DFT results

Rh(001)/SnO2(100)
functional: r2SCAN+rVV10 with HSE06 band edges
n-type Schottky barrier height: 0.15 eV

Ga2AsP(112) [zincblende (110)]/AlInP2(100) [zincblende (110)] heterointerface, fit 4
functional: hybrid DFT (HSE06)
remark: not checked against measurements
valence band discontinuity ΔEv (positive if higher in Ga2AsP): 0.42 eV
conduction band discontinuity ΔEc (positive if higher in Ga2AsP): 0.00 eV